* Fr2TeCl6 (Fm-3m), +2.4% biaxial strain in the (110) plane: MGGAC photon energy at which the absorption coefficient reaches 10 μm⁻¹ 3.562 eV, optical reflectance for 589 nm light 9.862 %, RI at 589 nm 1.916, optical constant k at λ = 589 nm 0.000, RI at 193 nm 1.775, optical constant k at λ = 193 nm 1.906
* MgHgGe2P4 (I-4), -1.2% uniaxial strain along [001]: DFT-PBEsol photon energy at which the absorption coefficient reaches 10 μm⁻¹ 1.790 eV, optical reflectance for 589 nm light 44.83 %, RI at 589 nm 4.589, optical constant k at λ = 589 nm 1.426, RI at 193 nm 1.431, optical constant k at λ = 193 nm 2.362
* ordered Mg$_{0.5}$Zn$_{0.5}$S$_{0.5}$Te$_{0.25}$Se$_{0.25}$ (Pm), on the lattice of Mg2Cd2S2TeSe: DFT (r2SCAN) photon energy at which the absorption coefficient reaches 10 μm⁻¹ 3.422 eV, optical reflectance for 589 nm light 19.30 %, RI at 589 nm 2.565, optical constant k at λ = 589 nm 0.069, RI at 193 nm 2.093, optical constant k at λ = 193 nm 1.732
* Cu$_2$SiSe$_3$ (Cc), +1.5% biaxial strain in the (100) plane: hybrid DFT (HSE06) photon energy at which the absorption coefficient reaches 10 μm⁻¹ 1.887 eV, optical reflectance for 589 nm light 31.97 %, RI at 589 nm 3.432, optical constant k at λ = 589 nm 0.732, RI at 193 nm 2.372, optical constant k at λ = 193 nm 1.427